Task: estimate the MACE-MPA-0 (machine-learned potential) result for the (11-20) surface of Sn2GeSTe2 (space group P3m1) (6.3 Å film).
Answer: surface energy 0.30 J/m²

Task: estimate the PBEsol result for the (001) surface of iron orthotantalate (FeTaO4) (space group P2_1/c) (7.6 Å slab) (remark: not the ground state; doubtful).
Answer: surface energy 1.19 J/m²